DFT results

[PBE0-D3(BJ) on r²SCAN+rVV10 geometries] amorphous HfAl2O5, reaction Hf-O + NH3 → Hf-NH2 + H-O of one molecule with one Hf-O bond, at one 2.12 Å bond picked as typical, with the attacked Hf bonded to 6 O, and the leaving O to 2 Al and 1 Hf at angles of 117° and 132° to the bond (remark: a learned potential made the glass; the attacked bond doesn't fully break): calculated gamma-point energy gap of the simulation cell at the TS geometry = 6.35 eV, calculated Eg (supercell, Γ, product state) = 6.51 eV
[DFT (r2SCAN)] missing Al atom near the interface of an Al2O3 film on Al0.25Ga0.75N(0001), d = 6.0 Å from interface 1 into Al0.25Ga0.75N, (0001) Ga-face of Al0.25Ga0.75N abutting Al2O3, NN: 4 N (remark: one site in one model; a metastable level in HSE06; the defect moves or rebonds away from this site; a broken-symmetry spin state; the same calculation in HSE06 missed its lab check): defect transition level (+2/+1) above EV of Al0.25Ga0.75N = 0.28 eV